First-principles data

We ran DFT (LDA) on a neutral V_{Co} center in fcc Co (27-atom simulation cell, with respect to the elemental phases) and found that its E_f is 2.13 eV. Experimentally, Co (fcc, Fm-3m) has a vacancy formation energy of 1.25 eV (polycrystal, 833 to 1333 K, inferred from quenched-in internal friction, attribution to single vacancies uncertain, quenching).
We ran BLYP+D3(BJ) on a neutral V_{Zn} center in chalcopyrite-type ZnSiP2 (32-atom simulation cell, with respect to the elemental phases) (remark: doubtful) and found that its E_f is 3.24 eV.
When a neutral Si vacancy (site 8 of 9) in Ge2Si9C [P3m1] (48-atom cell, from the pure elements) is calculated with DFT-PBEsol, the E_f is 1.71 eV.
When a neutral Sn vacancy in alpha-PbO2-type SnO2 [Pbcn] (48-atom cell, O-rich) is calculated with DFT-r2SCAN (remark: doubtful), the E_f is 7.29 eV.
We ran DFT-PBEsol on a neutral V_{Ge} center in MgZnGeO4 [I212121, orthorhombic] (28-atom simulation cell, with respect to the elemental phases) (remark: doubtful: it includes the strain energy of another functional's geometry) and found that its E_f is 11.75 eV.
When a neutral H_{i} center in ordered Ga0.5Al1.5O3 [R3, rhombohedral] (40-atom simulation cell, with respect to the elemental phases) is calculated with DFT-PBE, the E_f is 3.72 eV.
When a neutral V_{S} center in WMoSTe3 [P3m1, trigonal] (24-atom simulation cell, with respect to the elemental phases) is calculated with rVV10, the E_f is 3.48 eV.
When a neutral S_{Se} center (site 3 of 3) in WMo3Se3S3Te2 [Pm, monoclinic] (24-atom simulation cell, with respect to the elemental phases) is calculated with r2SCAN+rVV10 (remark: doubtful: it includes the strain energy of another functional's geometry), the E_f is -0.42 eV.
When a neutral V_{Se} center in HfSSe [P21/m, monoclinic] (24-atom simulation cell, with respect to the elemental phases) is calculated with PBE+D3(BJ), the E_f is 3.42 eV.
When a neutral Ga vacancy (next to 4 P) in Ga4P3As [Amm2] (32-atom cell, from the pure elements) is calculated with MACE-MPA-0 (machine-learned potential), the E_f is 2.72 eV.
We ran DFT-PBEsol on a neutral V_{Ga} center in ordered Ga0.25Al0.75N [Cm, monoclinic] (biaxially strained by -2.25% in (001) (hexagonal {10-11}), supercell of 32 atoms, referenced to the elemental phases) and found that its E_f is 7.59 eV.
We ran MACE-MPA-0 (machine-learned potential) on a neutral V_{Hg} center in CdHgZnTe3 [P3m1, trigonal] (24-atom simulation cell, with respect to the elemental phases) and found that its E_f is 0.68 eV.
When a neutral O_{i} center in Ca3LaSi8 [P-4m2, tetragonal] (24-atom simulation cell, with respect to the elemental phases) is calculated with PW91 (remark: doubtful: it includes the strain energy of another functional's geometry), the E_f is -3.12 eV.
We ran DFT-r2SCAN on a neutral Te vacancy in ZnHgSTe [P3m1] (36-atom cell, from the pure elements) and found that its E_f is 1.83 eV.
We ran PET-MAD-S 1.6 (machine-learned potential) on a neutral In_{i} center in ordered InP0.5As0.5 [P-4m2, tetragonal] (32-atom simulation cell, with respect to the elemental phases) and found that its E_f is 2.56 eV.
We ran RPBE on a neutral P_{i} center in In5GaP4As2 [P1, triclinic] (24-atom simulation cell, with respect to the elemental phases) (remark: doubtful: it includes the strain energy of another functional's geometry) and found that its E_f is 3.41 eV.